DFT results

Task: estimate the r²SCAN+U+rVV10 result for monoclinic TlYCrBr6 (C2).
Answer: energy above hull 44 meV/atom, density 4.53 g/cm³ and formation energy with spin-orbit coupling -1.432 eV/atom

Task: estimate the r2SCAN result for tetragonal Ca2InSn (P4/mmm).
Answer: resistivity times mean free path along worst axis 15.3 ×10⁻¹⁶ Ω m²

Task: estimate the r2SCAN result for monoclinic Ca2LaCu4Ga2 (C2/m).
Answer: unscreened plasma energy of free electrons 3.58 eV, least unscreened plasma energy over polarisations 2.81 eV, lowest plasmon 12.06 eV, plasmonic quality −ε1/ε2 at 633 nm 0.74, sunlight absorbed by an opaque piece 36 % and daylight through a 10 nm film 36 %

Task: estimate the r²SCAN+rVV10 result for Ba2InAsO (P21/m).
Answer: elastic constant (C46) -5.1 GPa

Task: estimate the r²SCAN+U result for orthorhombic Ce3O4Br (Cmcm).
Answer: mean electron mass 1.10 electron masses

Task: estimate the r2SCAN result for orthorhombic BaCu2Zn2As3 (Cmcm).
Answer: computed band gap 0.00 eV

Task: estimate the r2SCAN result for Ca4HfNb3N8 (R-3m).
Answer: states at the Fermi level per eV per atom of its element (Ca 3d) 0.15, states at the Fermi level per eV per atom of its element (Hf 5d) 0.25, states at the Fermi level per eV per atom of its element (Nb 4d) 0.89 and states at the Fermi level per eV per atom of its element (N 2p) 0.13

Task: estimate the r2SCAN result for hexagonal YSc2B6 (P6/mmm).
Answer: reflectance (450 nm) 39 %, reflectance (550 nm) 37 %, reflectance (633 nm) 36 % and reflectance (650 nm) 35 %